Calculated properties

| formula | symmetry | system | functional | remark | result |
|---|---|---|---|---|---|
| monoclinic InGaZnO4 | P2/m | hafnium-tungsten pair (Hf_In–W_In), with its cations ordered, on the In site with 6 O neighbours at a mean 2.19 Å and the In site with 6 O neighbours at a mean 2.19 Å, net spin 1 μB at charge +3 and 2 μB at charge +2, in a metastable form at charge +3 | DD-r2SCAN | the pair isn't bound at some charges; such values missed their lab check | vertical transition energy for radiative electron capture, initial charge state +3 0.37 eV; E_abs for electron photoemission to the conduction band from q = +2 (vertical) 2.36 eV; vertical emission energy for radiative capture of a hole by the defect in charge state +2 1.72 eV; E_abs for hole photoemission to the valence band from q = +3 (vertical) 3.71 eV |
| cubic Ag | Fm-3m | vacancy-mediated migration of antimony, on Ag's site, paired with a vacancy of Ag | PBEsol on r2SCAN geometries | not checked against measurements | 3D migration barrier 0.75 eV; highest saddle-point energy for solute jumps, relative to the most stable solute–vacancy pair 0.59 eV; Eb(solute–vacancy), with Eb > 0 for attraction 0.14 eV |
| intermediate of the gas-phase ligand exchange Ru(dmpd)2 + AlCl3 → Ru(dmpd)Cl + Al(dmpd)Cl2 | - | singlet, with both the old and the new bonds; dmpd: 2,4-dimethylpentadienyl | ωB97X-D3(BJ) | - | Ru–C separation for the bond that undergoes scission in the reaction 2.16 Å; Mayer bond order of the Ru–C bond broken in the reaction 1.76; Al–Cl separation for the bond that undergoes scission in the reaction 2.21 Å; Mayer bond order of the Al–Cl bond broken in the reaction 0.77; Ru-Cl internuclear distance for the bond formed in going from reactants to products 2.45 Å; Mayer bond index of the Ru-Cl bond that the reaction creates 0.55 |
| hexagonal La2O3 | - | germanium-germanium pair (Ge_La–Ge_La), charge -1, spin 1/2, about C1 symmetry, nucleus: O with 1 Ge at 1.82 Å and 3 La at 2.55 to 2.63 Å, 1.82 Å from the atom with the most spin | r2SCAN on HSE06 geometries | this charge is never the stable one; in a test radical the isotropic part was over 25% off the all-electron value | isotropic part of the ¹⁷O hyperfine tensor -48.3 MHz; anisotropic ¹⁷O hyperfine coupling constant b (A∥ = a + 2b) -15.5 MHz |
| alpha-SnO | P4/nmm | N on O's site next to interstitial H, charge 0, atom: Sn with 1 N at 2.18 Å and 3 O at 2.18 to 2.28 Å, 2.2 Å from the defect | r2SCAN | - | QTAIM atomic charge of Sn in the ground state 1.26 e; change in Sn Bader charge relative to the perfect crystal -0.06 e |
| zinc-blende GaAs | F-43m | vacancy of As next to interstitial H, charge 0, Cs symmetry | r2SCAN | the cell may be too small | length of the H–Ga bond at the defect center in a supercell of 64 lattice sites with single-k-point sampling 1.564 Å; total spin magnetic moment 0 Bohr magnetons |
| gaseous OsS | - | name: osmium monosulfide | G0W0@ωB97X-D3(BJ)//ωB97X-D3(BJ) | not checked against measurements | binding energy of occupied level 7, counted from the highest, with levels of like energy grouped 12.2 eV; binding energy of occupied level 8, counted from the highest, with levels of like energy grouped 12.5 eV; binding energy of occupied level 9, counted from the highest, with levels of like energy grouped 20.4 eV; binding energy of occupied level 10, counted from the highest, with levels of like energy grouped 21.2 eV |
| Ce-substituted Pca2₁ HfO2, 12.5% of cation sites | - | (001) film at -2% biaxial strain, one quasi-random Hf28Ce4O64 cell, single domain, axis 1 the long one and 3 along the polarization as counted from fluorite | r2SCAN | not checked against measurements | elastic constant C11 427 GPa; elastic constant C22 409 GPa; elastic constant C33 428 GPa; elastic constant C23 158 GPa; elastic constant C13 144 GPa; elastic constant C12 189 GPa |